Simulation summary

[r²SCAN] Hf3Zr3C2N4 [P3m1], neutral Zr vacancy (site 1 of 3), 36-atom cell: mean radial shift ⟨Δr⟩ of the defect's first neighbours (negative if inward) = 0.109 Å, maximum atomic displacement in the host lattice = 0.131 Å
[PET-OMat-S (machine-learned potential)] Ga4Al2PBi5 [R3]: second-order elastic constant C44 = 18.25 GPa, maximum zone-centre phonon frequency ω_max of the modelled cell = 293.8 cm⁻¹, ν (Hill average) = 0.264, polycrystalline longitudinal sound velocity = 3.306 km s⁻¹, S-wave velocity of the polycrystalline material = 1.872 km s⁻¹, elastic-constant Debye temperature TD = 196.8 K
[SG4] orthorhombic Cu2ZnGeS2Te2 [Fmm2, orthorhombic], Al(Ge) defect, 1 out of 4: DOS within ~0.4 eV of EF = 0.180 states/eV per atom
[GGA-PBEsol] Pt2AuCu9 [P4/mmm], neutral Cu-on-Au antisite, 48-atom cell: DOS within ~0.4 eV of EF = 0.349 states/eV per atom
[SOGGA] trigonal Bi2Te [P-3m1, trigonal], Mn(Bi) defect (site 2 of 3), 1 out of 24 (remark: doubtful: it includes the strain energy of another functional's geometry): energy of substitution = 0.63 eV
[HSE] orthorhombic NbW4Mo [Cmm2, orthorhombic]: calculated Eg = 0.00 eV
[GGA-PBEsol] rhombohedral KICl2 [R-3m, rhombohedral], Se(I) defect, 1 out of 7: energy of substitution = 1.61 eV
[SG4] Ti4Si5Ge3 [Cm] (remark: doubtful: the average over energy may be far from the value at the Fermi level itself, and can even change the other way): DOS within ~0.4 eV of EF = 0.306 states/eV per atom